Pt2Mo-type Ni2V in Immm was studied in WC, where its average DOS within approximately ±0.2 eV of the Fermi level equals 0.846 states/eV per atom and its average vF equals 3.517 10⁵ m/s.

Within PBE, the (100) surface of CaRuO3 in Pnma (5.5 Å film) is found to have an average DOS within approximately ±0.2 eV of the Fermi level of 0.669 states/eV per atom.

the CoPRe (0 1 0) surface in Pnma (7.6 Å film) was studied in vdW-DF-C09, where its average DOS within approximately ±0.2 eV of the Fermi level equals 0.937 states/eV per atom.

Within PBEsol, a (001) film of iron (about 13 Å thick, with Ta for the outermost Fe) is found to have an average DOS within approximately ±0.2 eV of the Fermi level of 1.058 states/eV per atom, a spin polarisation near the Fermi level of 18.31 % and a largest local magnetic moment (spin contribution) of 2.338 Bohr magnetons.

Within PBEsol, the B2CoNi3 (1 1 0) surface in Fmm2 (5.4 Å film) is found to have an average DOS within approximately ±0.2 eV of the Fermi level of 1.000 states/eV per atom, a spin polarisation near the Fermi level of -28.47 % and a largest local magnetic moment (spin contribution) of 0.964 Bohr magnetons.

AlNZr2 MAX phase was studied in PBEsol, where its average DOS within approximately ±0.2 eV of the Fermi level equals 0.374 states/eV per atom.

the L12 TiZn3 (1 1 1) surface in Pm-3m (11.1 Å film) was studied in WC, where its average DOS within approximately ±0.2 eV of the Fermi level equals 0.819 states/eV per atom.

the C2TiZr (11-20) surface in R-3m (4.8 Å film) was studied in r²SCAN, where its average DOS within approximately ±0.2 eV of the Fermi level equals 0.455 states/eV per atom.

the niobium (1 1 0) surface in Im-3m (6.9 Å film) was studied in SCAN, where its average DOS within approximately ±0.2 eV of the Fermi level equals 1.216 states/eV per atom.

A sheet of HfSeTe in P3m1 (4 layers) was studied in LDA, where its average DOS within approximately ±0.2 eV of the Fermi level equals 0.232 states/eV per atom.

Within PBEsol, the MoSi4W (1 1 0) surface in C2/m (5.9 Å film) is found to have an average DOS within approximately ±0.2 eV of the Fermi level of 0.623 states/eV per atom.

Within PBE, Hf5Te4 in I4/m is found to have an average DOS within approximately ±0.2 eV of the Fermi level of 0.546 states/eV per atom.

the NiPdSi2 (0 0 1) surface in P21/m (11.7 Å film) was studied in r²SCAN, where its average DOS within approximately ±0.2 eV of the Fermi level equals 0.383 states/eV per atom.

ClH2Sc in P6/mmm was studied in WC, where its average DOS within approximately ±0.2 eV of the Fermi level equals 0.089 states/eV per atom.

Within PBE, AlCo in P-6m2 is found to have an average DOS within approximately ±0.2 eV of the Fermi level of 0.642 states/eV per atom, an average vF of 4.509 10⁵ m/s, a spin polarisation near the Fermi level of -15.19 % and a largest local magnetic moment (spin contribution) of 0.651 Bohr magnetons.

The (10-10) surface of nickeline (NiAs) in P63/mmc (15.6 Å film) was studied in r²SCAN, where its average DOS within approximately ±0.2 eV of the Fermi level equals 0.518 states/eV per atom.